{"formula": "Bi2CdHfO6", "sg": "R3", "case": "compare: mixture", "xc": "BEEF-vdW against the same mixture", "BEEF-vdW energy relative to the mixture of competing phases [meV/atom]": 21}
{"formula": "Ta5AlC4", "sg": "R-3m", "case": "compare: mixture", "xc": "BEEF-vdW against the same mixture", "BEEF-vdW energy relative to the mixture of competing phases [meV/atom]": 54}
{"formula": "shandite-type Ni3In2Se2", "case": "compare: mixture", "xc": "BEEF-vdW against the same mixture", "BEEF-vdW energy relative to the mixture of competing phases [meV/atom]": 8}